We ran r²SCAN on Hf4CN3 [Pm-3m] and found that its reflectance trough wavelength is 410 nm and its dip reflectance is 11 %.
We ran r²SCAN on Mn4Y3Ge4 [Immm] and found that its d_NN(Mn–Ge) is 2.57 Å and its d_NN(Y–Ge) is 3.03 Å.
We ran r²SCAN shifted to the HSE06 gap on YRbSiO4 [P21/m] and found that its index of refraction for b-polarized light (589 nm) is 1.67, its refractive index at 589 nm nearly normal to the ab plane is 1.67 and its index of refraction at 589 nm along a principal axis tilted 4° from a is 1.71.
When Sr2Au2Ga [C2/c] is calculated with r²SCAN, the PDOS(E_F) of strontium 4d orbitals per eV per atom of Sr is 0.60, the PDOS(E_F) of gold 5d orbitals per eV per atom of Au is 0.11, the PDOS(E_F) of gallium 4s orbitals per eV per atom of Ga is 0.034 and the PDOS(E_F) of gallium 4p orbitals per eV per atom of Ga is 1.18.
When InMnTa6 [Pm-3] is calculated with r²SCAN, the electron occupation of the 5d subshell per tantalum atom is 4.1, the barycentre of the filled part of the Ta 5d band referenced to the Fermi energy is -2.08 eV, the electron occupation of the 3d subshell per manganese atom is 5.5, the barycentre of the filled part of the Mn 3d band referenced to the Fermi energy is -2.70 eV, the electron occupation of the 5s subshell per indium atom is 1.0 and the barycentre of the filled part of the In 5s band referenced to the Fermi energy is -7.16 eV.
We ran r²SCAN+rVV10 on (C12H10O4N2)Cl2 [C2] and found that its energy separation between the two highest valence bands is 0.01 eV.
When Zr3HfC4 [Pm-3m] is calculated with r²SCAN, the reflectivity (450 nm) is 39 %, the reflectivity (550 nm) is 43 %, the reflectivity (633 nm) is 46 % and the reflectivity (650 nm) is 46 %.
When Ba2MgPt2 [Immm] is calculated with r²SCAN, the reflectance trough wavelength is 490 nm and the dip reflectance is 36 %.
When La4N2Te3 [Pnma] is calculated with r²SCAN+rVV10, the density-of-states mass of conduction electrons is 1.2 m_0, the 300 K effective density of conduction-band states N_C is 3.4e+19 cm⁻³, the energy separation to the next conduction band is 0.00 eV, the hole effective mass m_p* is 0.59 m_0, the hole DOS effective mass is 1.4 m_0 and the effective density of states in the valence band at room temperature is 4.1e+19 cm⁻³.
We ran r²SCAN on RuV2Hf2 [I4/mmm] and found that its worst-axis ρ_0λ is 55.5 ×10⁻¹⁶ Ω m².
When ZnNiCoTa [F-43m] is calculated with r²SCAN, the electron occupation of the 5d subshell per tantalum atom is 4.4, the barycentre of the filled part of the Ta 5d band referenced to the Fermi energy is -3.02 eV, the electron occupation of the 3d subshell per cobalt atom is 7.8, the barycentre of the filled part of the Co 3d band referenced to the Fermi energy is -2.59 eV, the electron occupation of the 3d subshell per nickel atom is 8.8 and the barycentre of the filled part of the Ni 3d band referenced to the Fermi energy is -2.77 eV.
When Cu9Sr3Si2 [Immm] is calculated with r²SCAN, the average Bader volume per Sr atom is 19.6 Å^3, the average Bader volume per Cu atom is 17.3 Å^3 and the average Bader volume per Si atom is 20.1 Å^3.
We ran r²SCAN on Zn8Mg3La3 [Immm] and found that its ħω_p (intraband, unscreened) is 3.07 eV, its minimum principal-axis bare plasma energy ħω_p,min is 2.59 eV, its energy of the lowest plasmon mode is 12.14 eV, its localised surface plasmon Q factor (−ε_1/ε_2) for 633 nm light is 0.43, its total solar absorptance of an opaque surface is 35 % and its luminous transmittance of a 10 nm thick film is 23 %.
When Al7Ag2Zr3 [R-3m] is calculated with r²SCAN, the V_zz(Ag) is -0.88 ×10²¹ V/m² and the asymmetry parameter η of the Ag EFG tensor is 0.00.
We ran r²SCAN on Au4Ge2Bi3 [P-1] and found that its real permittivity ε′ at 633 nm is -17 and its imaginary relative permittivity (2nk) at 633 nm is 30.
When RuCoLa6Ca2 [Fm-3m] is calculated with r²SCAN, the V_zz(Ru) is 0.00 ×10²¹ V/m².